| crystal | symmetry | system | functional | IP [eV] |
|---|---|---|---|---|
| Au₂(SeO₃)₂(SeO₄) | #36 | (100) face | r²SCAN+rVV10 | 8.8 |
| Pb2HgO2(SO4) | P-1 | (001) surface | r²SCAN | 6.5 |
| GaAlSe₃ | #9 | (010) face | r²SCAN | 6.4 |
| YAg₃Te₃ | #148 | (21̄1̄3) face | r²SCAN | 5.0 |
| zirconium nickel stannide half-Heusler | - | (110) face, nonmagnetic calculation | r²SCAN | 4.2 |
| SrPdTeO₆ | #149 | (0001) face | r²SCAN | 4.0 |
| ordered MgSe₀.₇₅S₀.₂₅ | #160 | (112̄0) face | r²SCAN+rVV10 | 6.4 |
| FeSe2 | Pa-3 | (100) surface, no spin | r²SCAN | 5.1 |
| ordered Hg₀.₅Cd₀.₅Te | #115 | (001) face | r²SCAN | 5.5 |
| CuIn2PS2 | I-4m2 | (001) surface | r²SCAN+rVV10 | 5.3 |
| CdNi₂O₄ | #141 | (103) face | r²SCAN+U+rVV10 | 5.8 |
| gallium(II) oxide | #44 | (110) face | r²SCAN | 5.8 |